DFT results

crystal; symmetry; case; functional; magnetic moment of Ir in the lowest-energy state [μB]; ground-state relaxation volume [Å^3]; shortest Ir-Si distance in the lowest-energy state [angstrom]; shortest Ir-Ti distance in the lowest-energy state [angstrom]
Ti₅Si₃; P6₃/mcm, No. 193; Ir diffusion by exchange with a vacancy, on the Ti sublattice, in a pair with one Ti vacancy; DFT (r2SCAN); 0.01; -12.7; 2.50; 2.60